Simulation summary

bixbyite In2O3 (space group Ia-3), Cd on In's site, charge 0, spin 1/2, on the In site with 6 O at a mean 2.19 Å, about C2 symmetry, nucleus: In with 6 O at 2.13 to 2.20 Å, 4.14 Å from the atom with the most spin, mean of 2 alike; r²SCAN on HSE06 geometries (remark: the isotropic part lacks core polarization); isotropic ¹¹⁵In hyperfine coupling a -29.7 MHz; axial ¹¹⁵In hyperfine coupling b (A∥ = a + 2b) -0.42 MHz
rutile SnO₂ (space group P4₂/mnm), indium–nitrogen defect pair (In_Sn–N_O), charge +3, spin 1/2, about C1 symmetry, nucleus: In with 4 O at 1.97 to 2.23 Å and 1 N at 2.29 Å, part of the defect, 2.29 Å from the atom with the most spin; HSE06 (remark: the isotropic part lacks core polarization); isotropic ¹¹⁵In hyperfine coupling a 54.0 MHz; axial ¹¹⁵In hyperfine coupling b (A∥ = a + 2b) 19.6 MHz
zinc blende InP (space group F4̄3m), sulfur–vacancy defect pair (S_P–V_In), charge 0, spin 1, about Cs symmetry, nucleus: In with 4 P at 2.54 to 2.56 Å, 2.55 Å from the atom with the most spin, mean of 2 alike; PBEsol on HSE06 geometries (remark: the ground state is unsure; the isotropic part lacks core polarization); isotropic ¹¹⁵In hyperfine coupling a -40.0 MHz; axial ¹¹⁵In hyperfine coupling b (A∥ = a + 2b) -0.92 MHz
monoclinic ZnGaInO₄ (space group P2/m), lithium–zinc defect pair (Li_Zn–Zn_Ga), Ga and Zn ordered in rows, charge -1, spin 1/2, about C1 symmetry, nucleus: In with 6 O at 2.14 to 2.25 Å, 3.11 Å from the atom with the most spin; DD-PBE0 on HSE06 geometries (remark: the isotropic part lacks core polarization); isotropic ¹¹⁵In hyperfine coupling a -20.6 MHz; axial ¹¹⁵In hyperfine coupling b (A∥ = a + 2b) -0.43 MHz